DFT results

| Formula | Method | E_GB [J/m2] |
|---|---|---|
| a Σ11(332) grain boundary in Cu | r²SCAN (our DFT code, on a learned potential's structure, mesh ang: 45) | 0.79 |
| a (10-11) grain boundary in Ru | LDA (VASP, on a learned potential's structure, mesh ang: 32) | 0.65 |
| Σ13(134) GB in Mo | LDA (VASP, on a learned potential's structure, mesh ang: 45) | 1.949 |